r2SCAN+U run on NaCeCu2F8 (I422, #97) finished: computed least direct gap = 0.16 eV
HSE run on MgCrO3 (Pnma, #62) finished: computed least direct gap = 1.82 eV
HSE run on C10H13ClN2O3S (P21) finished: computed least direct gap = 4.94 eV, computed band gap with spin-orbit coupling = 4.77 eV
HSE run on Na2Ce2Cl7 (Imm2, #44) finished: computed least direct gap = 1.52 eV
HSE run on Na3V3O8 (C2/m, #12) finished: computed least direct gap = 3.00 eV
HSE run on NaYSiS4 (P21) finished: computed least direct gap = 3.83 eV, computed band gap with spin-orbit coupling = 3.75 eV
r2SCAN+U run on K2CoSnO4 (I-4, #82) finished: computed least direct gap = 1.86 eV, computed band gap with spin-orbit coupling = 1.66 eV
HSE run on KMg4As3 (R-3m, #166) finished: computed least direct gap = 1.57 eV, computed band gap with spin-orbit coupling = 1.49 eV